Calculated properties

## Pt₃Cu₁₂Au intermetallic (space group No. 123)
DFT (r2SCAN) results
absorption cross section per unit volume of a small sphere in water from 400 to 700 nm: 19 μm²/μm³
absorption cross section per unit volume of a small sphere in water from 700 to 1350 nm: 4.0 μm²/μm³

## lanthanum nickel germanide La₂Ni₂Ge (space group No. 71)
DFT (r2SCAN) results
average Bader volume of La: 21.9 Å³
average Bader volume of Ni: 17.1 Å³
average Bader volume of Ge: 23.0 Å³

## VRuAs (space group P-62m)
DFT (r2SCAN) results
average Bader volume of V: 10.8 Å³
average Bader volume of Ru: 16.4 Å³
average Bader volume of As: 16.7 Å³

## CaAg₄In intermetallic (space group No. 216)
DFT (r2SCAN) results
Bader partial charge averaged over Ca sites: 1.40 e
Bader partial charge averaged over Ag sites: -0.33 e
Bader partial charge averaged over In sites: -0.07 e

## hafnium nickel iridium silicide Hf₂NiIr₃Si₄ (space group No. 115)
DFT (r2SCAN) results
average interband ε₂ between 800 and 2500 nm: 33

## Rb4HgAs2 (space group R-3m)
r2SCAN+rVV10 results
average Bader volume of Rb: 33.9 Å³
average Bader volume of Hg: 41.7 Å³
average Bader volume of As: 52.0 Å³

## Sr₂InSn₅ intermetallic (space group No. 71)
DFT (r2SCAN) results
imaginary part of the interband dielectric function at 3 eV: 6.9
imaginary part of the interband dielectric function at 5 eV: 5.2

## Lu2O2Se (space group P63/mmc)
DFT (r2SCAN) results
Bader partial charge averaged over Lu sites: 2.10 e
Bader partial charge averaged over O sites: -1.43 e
Bader partial charge averaged over Se sites: -1.35 e

## BiAlGeO₅ (space group No. 55)
hybrid DFT (HSE06) results
calculated lowest direct bandgap: 3.30 eV
calculated energy gap including spin-orbit interaction: 3.00 eV
calculated min. direct gap (incl. SOC): 3.00 eV

## neptunium(III) chloride (space group No. 63)
r2SCAN+rVV10 results
E above hull: 30 meV per atom
cohesive energy (E_coh): 4.72 eV/atom
crystallographic density D_x: 5.75 g/cm^3
SOC-corrected formation energy: -2.442 eV/atom
experiment: NpCl3 (P63/m): density 5.6 g/cm³ (298 K), formation enthalpy -2.343 eV/atom (298 K)

## potassium barium uranium sulfide K₂Ba₂US₆ (space group No. 12)
r2SCAN with spin–orbit coupling results
valence-band spin splitting: 0.00 meV
k-linear spin-splitting coefficient of the valence band: 0.00 eV Å
energy separation of the spin-split conduction bands: 0.00 meV
spin-splitting strength α in the conduction band: 0.00 eV Å

## Sc3Pd3In2Sn (space group Amm2)
DFT (r2SCAN) results
Sc 3d electron count per atom (filled states): 1.7
centre of gravity of the occupied Sc 3d states with respect to the Fermi energy: -1.98 eV
Pd 4d electron count per atom (filled states): 9.3
centre of gravity of the occupied Pd 4d states with respect to the Fermi energy: -3.50 eV
In 5s electron count per atom (filled states): 1.2
centre of gravity of the occupied In 5s states with respect to the Fermi energy: -5.98 eV